Computed values

Task: estimate the MS-B86bl result for tetragonal Cu2 Hg1 Ir1 [P4/mmm].
Answer: density of electronic states g(E) within roughly 0.2 eV on either side of the Fermi level 0.562 states/eV per atom and mean magnitude of the group velocity on the Fermi surface 4.508 10⁵ m/s

Q: What does EAM (force field) give for Zr2PdAl3 [R-3m] (remark: doubtful: it relaxed to a cell whose proportions differ from the given one's by over 8%)?
A: The average volume per atom is 18 Å³ per atom.